Calculated properties

Crystal	Symmetry	System	Functional	Remark	Result
HfGeSi	F222	-	r2SCAN+rVV10	-	density of states within about 0.2 eV of the Fermi level 0.286 states/eV per atom
Hf3IrSi4	Pm	same cell size and shape as Ti3IrSi4	GGA-PBEsol	-	density of states within about 0.2 eV of the Fermi level 0.364 states/eV per atom
PtPbSeTe	P4/mmm	-	optB88-vdW	-	density of states within about 0.2 eV of the Fermi level 0.469 states/eV per atom; mean Fermi velocity 8.709 10⁵ m/s
Si2GeC	Cm	under an applied pressure of 16 GPa	GGA-PBEsol	-	density of states within about 0.2 eV of the Fermi level 0.194 states/eV per atom
CoNiCu	P3m1	-	GGA-PBE	-	density of states within about 0.2 eV of the Fermi level 1.121 states/eV per atom; mean Fermi velocity 2.907 10⁵ m/s; spin polarisation near the Fermi level -68.96 %; largest spin moment on one atom 1.651 μB
CsCl-type RuSi	-	-	r²SCAN	-	density of states within about 0.2 eV of the Fermi level 0.109 states/eV per atom; energy relative to the P213 structure 10.44 meV/atom
Nb2PtNiSi2	R-3m	on the lattice of Nb2CoNiSi2	GGA-PBE	-	density of states within about 0.2 eV of the Fermi level 0.691 states/eV per atom
SrNi2As2	I4/mmm	+1% (001) biaxial strain	RPBE	-	density of states within about 0.2 eV of the Fermi level 0.679 states/eV per atom; energy relative to the unstrained cell 1.161 meV/atom; mean in-plane stress, positive in tension 0.976 GPa
ZrWS2	Pmm2	uniaxial [010] strain of -3%	GGA-PBE	-	density of states within about 0.2 eV of the Fermi level 0.514 states/eV per atom; mean Fermi velocity 4.685 10⁵ m/s; uniaxial stress, positive in tension -7.363 GPa
Sn2SSe2Te	P3m1	under an applied pressure of 6 GPa	r2SCAN+D3(BJ)-ATM+SOC	-	density of states within about 0.2 eV of the Fermi level 0.469 states/eV per atom
Ru4Co3Ni	P4/mmm	-	GGA-PBEsol	-	density of states within about 0.2 eV of the Fermi level 1.638 states/eV per atom; spin polarisation near the Fermi level -35.59 %; largest spin moment on one atom 1.430 μB
CsCl-type RuAl	-	+2.4% biaxial strain in (001), no Poisson relaxation	revTPSS	-	density of states within about 0.2 eV of the Fermi level 0.832 states/eV per atom; mean Fermi velocity 5.313 10⁵ m/s; energy relative to the unstrained cell 22.44 meV/atom; mean in-plane stress, positive in tension 10.71 GPa
LiTiRh2	Fm-3m	-	GGA-PBEsol	-	density of states within about 0.2 eV of the Fermi level 0.549 states/eV per atom; mean Fermi velocity 4.913 10⁵ m/s
CaSnNP	R3m	-	GGA-PBEsol	-	density of states within about 0.2 eV of the Fermi level 0.114 states/eV per atom
hexagonal close-packed Lu	-	-	r²SCAN	-	density of states within about 0.2 eV of the Fermi level 1.666 states/eV per atom; mean Fermi velocity 2.984 10⁵ m/s
WSSe	P3m1	same cell size and shape as GeSSe	DFT-LDA	-	density of states within about 0.2 eV of the Fermi level 0.397 states/eV per atom; mean Fermi velocity 2.648 10⁵ m/s
NiCl2	Fm-3m	under an applied pressure of 3 GPa	DFT-LDA	doubtful	density of states within about 0.2 eV of the Fermi level 0.725 states/eV per atom; spin polarisation near the Fermi level -92.93 %
Ta2N	P-31m	+2.4% uniaxial strain along [0001]	GGA-PBEsol	-	density of states within about 0.2 eV of the Fermi level 0.369 states/eV per atom
fluorite-type CoSi2	-	-	r²SCAN	-	density of states within about 0.2 eV of the Fermi level 0.323 states/eV per atom; mean Fermi velocity 7.883 10⁵ m/s
Re3B	Cmcm	-	LDA (VWN)	-	density of states within about 0.2 eV of the Fermi level 0.558 states/eV per atom
AgInTe2	R3m	-	GGA-PBE	-	density of states within about 0.2 eV of the Fermi level 0.202 states/eV per atom; mean Fermi velocity 3.286 10⁵ m/s
ErS	Fm-3m	-	GGA-PBEsol	not the ground state	density of states within about 0.2 eV of the Fermi level 7.492 states/eV per atom; mean Fermi velocity 0.311 10⁵ m/s; spin polarisation near the Fermi level -97.56 %; largest spin moment on one atom 2.302 μB
ZrSe	Fm-3m	same cell size and shape as TbSe	GGA-PBEsol	-	density of states within about 0.2 eV of the Fermi level 1.014 states/eV per atom; mean Fermi velocity 5.654 10⁵ m/s
BAlAsBi	P3m1	-	GGA-PBEsol	-	density of states within about 0.2 eV of the Fermi level 0.368 states/eV per atom; mean Fermi velocity 8.851 10⁵ m/s